First-principles data

## V_O with added N near the a-Al2O3/a-InGaZnO4 interface, 2.5 Å into the amorphous InGaZnO4 from interface 2
r2SCAN meta-GGA results
remark: one site in one model; a nearby site is lower; a lower state of another sort isn't counted; includes a wider rearrangement of the stack; not checked against measurements
detachment energy of nitrogen as a free atom, with the charge state staying at +1: 5.01 eV

## O vacancy with added N near the amorphous SiO2/amorphous InGaZnO4 interface (model 2), 0.5 Å into the amorphous SiO2 from interface 2
HISS results
remark: one site in one model; includes a wider rearrangement of the stack; not checked against measurements
detachment energy of nitrogen as a free atom, with the charge state staying at +2: 3.26 eV
detachment energy of nitrogen as a free atom, with the charge state staying at 0: 5.18 eV
binding energy of N relative to a free N atom (positive if bound), Fermi level at the VBM of amorphous InGaZnO4: 5.35 eV
binding energy Eb referenced to an isolated N atom, positive for a bound state, for the Fermi level at the middle of the amorphous InGaZnO4 band gap: 3.57 eV
N binding energy with EF at the conduction band edge of a-InGaZnO4 (free-atom reference, positive = bound): 5.89 eV